First-principles data

At the vdW-DF2 level, a magnesium substitutional on rhodium (12-fold site) in Rh2Al5 (P6_3/mmc) (1 in every 8 substituted) (remark: doubtful: it includes the strain energy of another functional's geometry) shows a substitution energy of 3.4 eV.